{"formula": "NiAu2Zn", "sg": "P4/mmm, tetragonal", "xc": "PET-OMat-S (machine-learned potential)", "Hill-averaged shear modulus GH [GPa]": 39.99, "Hill-averaged Young's modulus [GPa]": 109.6, "elastic tensor component C11 [GPa]": 190.9, "elastic tensor component C12 [GPa]": 107.6, "elastic tensor component C13 [GPa]": 127.6, "elastic tensor component C33 [GPa]": 161.4}
{"formula": "Nb4P2BN", "sg": "P-6m2, hexagonal", "case": "2 + 2 superlattice", "xc": "PET-OMat-S (machine-learned potential)", "Hill-averaged shear modulus GH [GPa]": 101.5, "Hill-averaged Young's modulus [GPa]": 260.7, "Poisson's ratio (Hill)": 0.283, "longitudinal wave velocity of the polycrystalline aggregate [km s⁻¹]": 7.029, "aggregate shear-wave velocity VS [km s⁻¹]": 3.864, "elastic Debye temperature θD [K]": 532.2}